First-principles data

crystal, space group, system, theory, remark, "lowest principal value of the elastic dipole (positive if it expands the crystal) (charge +2, Fermi level at the valence band top) [eV]", "middle principal value of the elastic dipole (positive if it expands the crystal) (charge +2, Fermi level at the valence band top) [eV]", "highest principal value of the elastic dipole (positive if it expands the crystal) (charge +2, Fermi level at the valence band top) [eV]"
wurtzite AlN, P63mc, "Hf on Al's site next to S on N's site, in its lowest form at each charge", DD-r²SCAN, the pair may not be bound; not checked against measurements, 26.2, 26.2, 31.2